First-principles data

ZnP (space group Pbca), electron transport / r2SCAN + SOC (remark: The undoped crystal's own electrons and holes change the coefficient by 10 μV/K or more up to 10¹⁸ per cm³ at 900 K, and the second set's often at heavier doping and lower temperature too. Those values hang on the gap, and on giving electrons and holes the same relaxation time. r2SCAN usually makes a gap too narrow. HSE06 gives these bands a gap of 1.41 eV) / Seebeck coefficient (1e+18 cm⁻³ doping, 600 K) -627 μV/K / Seebeck coefficient (1e+19 cm⁻³ doping, 600 K) -429 μV/K / Seebeck coefficient (1e+20 cm⁻³ doping, 600 K) -238 μV/K / Seebeck coefficient (1e+21 cm⁻³ doping, 600 K) -93 μV/K
Ti2Ni2InSb (space group I-42d), electrons / HSE06 + SOC / Seebeck coefficient (1e+18 cm⁻³ doping, 600 K) -417 μV/K / Seebeck coefficient (1e+19 cm⁻³ doping, 600 K) -441 μV/K / Seebeck coefficient (1e+20 cm⁻³ doping, 600 K) -252 μV/K / Seebeck coefficient (1e+21 cm⁻³ doping, 600 K) -88 μV/K
KIn3Cr2O8(OH)6 (space group R-3m), electron transport / HSE06 + SOC (remark: The electrons are so heavy that they may hop rather than move in bands, which the calculation assumes) / Seebeck coefficient (1e+18 cm⁻³ doping, 600 K) -811 μV/K / Seebeck coefficient (1e+19 cm⁻³ doping, 600 K) -612 μV/K / Seebeck coefficient (1e+20 cm⁻³ doping, 600 K) -414 μV/K / Seebeck coefficient (1e+21 cm⁻³ doping, 600 K) -214 μV/K
Mg2TiO4 (space group P4122), holes / r2SCAN + SOC (remark: The holes are so heavy that they may hop rather than move in bands, which the calculation assumes) / Seebeck coefficient (1e+18 cm⁻³ doping, 600 K) 838 μV/K / Seebeck coefficient (1e+19 cm⁻³ doping, 600 K) 639 μV/K / Seebeck coefficient (1e+20 cm⁻³ doping, 600 K) 441 μV/K / Seebeck coefficient (1e+21 cm⁻³ doping, 600 K) 244 μV/K